Computed values

[OFR2] Y5S7 (space group C2/m), Se dopant on a S site (Se(S)) (site 2 of 4), substitution level 1/21: electronic density of states near the Fermi level (within about 0.4 eV) = 0.174 states/eV per atom
[DFT-HSE06] LaYBiTe (space group R3m), Br dopant on a Te site (Br(Te)), substitution level 1/7: electronic density of states near the Fermi level (within about 0.4 eV) = 0.402 states/eV per atom
[r²SCAN+SOC] Cu3AsS4 (space group P-43m): electronic density of states near the Fermi level (within about 0.4 eV) = 0.355 states/eV per atom
[HISS] Nb3Si2 (space group P4/mbm), Zn substituting for Nb (6-fold site), 1 in 18: electronic density of states near the Fermi level (within about 0.4 eV) = 0.351 states/eV per atom
[DFT-PBEsol] AlB3P4 (space group R3m): electronic density of states near the Fermi level (within about 0.4 eV) = 0.128 states/eV per atom
[DFT-HSE06] MgAu6Ge (space group P4/mmm): electronic density of states near the Fermi level (within about 0.4 eV) = 0.290 states/eV per atom
[r²SCAN+rVV10] NbPdSi (space group Pnma), Ni dopant on a Pd site (Ni(Pd)), substitution level 1/8: electronic density of states near the Fermi level (within about 0.4 eV) = 0.532 states/eV per atom
[r²SCAN+SOC] Nb2AlC MAX phase (space group P6_3/mmc), Pb dopant on an Al site (Pb(Al)), substitution level 1/8: electronic density of states near the Fermi level (within about 0.4 eV) = 0.360 states/eV per atom
[DFT-r2SCAN] xifengite (Fe5Si3), Sb dopant on a Fe site (Sb(Fe)) (15-fold site), substitution level 1/20: electronic density of states near the Fermi level (within about 0.4 eV) = 0.612 states/eV per atom, spin polarization near the Fermi level = -49.62 %, largest local spin magnetic moment μ_spin = 2.353 μB
[DFT-PBEsol] Ag3AuSe2 (space group R32), Cd substituting for Au, 1 in 4: electronic density of states near the Fermi level (within about 0.4 eV) = 0.158 states/eV per atom
[DFT-r2SCAN] BaLaAl2O6 (space group P4/mmm): electronic density of states near the Fermi level (within about 0.4 eV) = 0.625 states/eV per atom
[DFT-PBEsol] AgAl (space group R-3m), Cd dopant on an Al site (Cd(Al)) (next to 3 Ag and 9 Al), substitution level 1/16: electronic density of states near the Fermi level (within about 0.4 eV) = 0.294 states/eV per atom
[DFT-HSE06] TiNb4C4 (space group I4/m), Si dopant on a C site (Si(C)), substitution level 1/16: electronic density of states near the Fermi level (within about 0.4 eV) = 0.317 states/eV per atom
[DFT-HSE06] TiTaC2 (space group R-3m): electronic density of states near the Fermi level (within about 0.4 eV) = 0.212 states/eV per atom
[DFT-r2SCAN] Ca2Pt3CuGa4 (space group P-4m2): electronic density of states near the Fermi level (within about 0.4 eV) = 0.444 states/eV per atom
[DFT-PBEsol] Sr2Zn4AlSn3 (space group C222), In dopant on a Zn site (In(Zn)) (site 2 of 3), substitution level 1/12: electronic density of states near the Fermi level (within about 0.4 eV) = 0.246 states/eV per atom
[DFT-r2SCAN] Ho2CP2O2 (space group C2/m): electronic density of states near the Fermi level (within about 0.4 eV) = 0.872 states/eV per atom, spin polarization near the Fermi level = -94.62 %, largest local spin magnetic moment μ_spin = 3.868 μB
[DFT-PBEsol] Zr4CoPt (space group P4/mcc): electronic density of states near the Fermi level (within about 0.4 eV) = 1.157 states/eV per atom
[DFT-r2SCAN] HfNb2IrO8 (space group Cmmm): electronic density of states near the Fermi level (within about 0.4 eV) = 0.135 states/eV per atom
[DFT (LDA)] Ga6N2PAs3 (space group P1): electronic density of states near the Fermi level (within about 0.4 eV) = 0.074 states/eV per atom
[WC] Y2Cu3Zn4Al (space group P-4m2): electronic density of states near the Fermi level (within about 0.4 eV) = 0.534 states/eV per atom
[r²SCAN+SOC] Ca4Y3ScTe8 (space group R-3m): electronic density of states near the Fermi level (within about 0.4 eV) = 0.485 states/eV per atom
[DFT-HSE06] Mn5Ga6 (space group Immm): electronic density of states near the Fermi level (within about 0.4 eV) = 0.326 states/eV per atom, spin polarization near the Fermi level = -31.36 %, largest local spin magnetic moment μ_spin = 3.851 μB
[optB88-vdW] L12 VRh3: electronic density of states near the Fermi level (within about 0.4 eV) = 0.779 states/eV per atom
[N12] Ta2CoAl3 (space group R-3m), neutral antisite Al on the Ta sublattice (Al(Ta)), 24 atoms per supercell: electronic density of states near the Fermi level (within about 0.4 eV) = 0.686 states/eV per atom
[SG4] WAl5 (space group C2/c), Hf dopant on a W site (Hf(W)), substitution level 1/6: electronic density of states near the Fermi level (within about 0.4 eV) = 0.241 states/eV per atom
[DFT-PBEsol] Ti2In5 (space group P4/mbm), Tl dopant on an In site (Tl(In)) (site 1 of 2), substitution level 1/20: electronic density of states near the Fermi level (within about 0.4 eV) = 0.675 states/eV per atom
[DFT-PBEsol] Pt4Ni3Al2 (space group C2/m), neutral Ni vacancy (V(Ni)) (next to 4 Al and 8 Pt), 36 atoms per supercell: electronic density of states near the Fermi level (within about 0.4 eV) = 0.934 states/eV per atom, spin polarization near the Fermi level = -1.47 %, total spin magnetic moment of the cell = 0.301 μB, largest local spin magnetic moment μ_spin = 0.080 μB
[DFT-PBEsol] HfVS2Se2, neutral S vacancy (next to 1 Hf and 2 V) in a sheet, 36-atom cell: electronic density of states near the Fermi level (within about 0.4 eV) = 0.433 states/eV per atom, spin polarization near the Fermi level = 43.73 %, total spin magnetic moment of the cell = 7.834 μB, largest local spin magnetic moment μ_spin = 1.309 μB
[DFT-HSE06] CaF2-type CoSi2, Pt dopant on a Si site (Pt(Si)), substitution level 1/16: electronic density of states near the Fermi level (within about 0.4 eV) = 0.262 states/eV per atom
[DFT-HSE06] ZrRhNiIn (space group F-43m), Cd dopant on an In site (Cd(In)), substitution level 1/8: electronic density of states near the Fermi level (within about 0.4 eV) = 0.592 states/eV per atom
[DFT-PBEsol] Au4In5Sn3 (space group R3m), Cd dopant on an In site (Cd(In)) (site 1 of 5), with 20% cadmium: electronic density of states near the Fermi level (within about 0.4 eV) = 0.339 states/eV per atom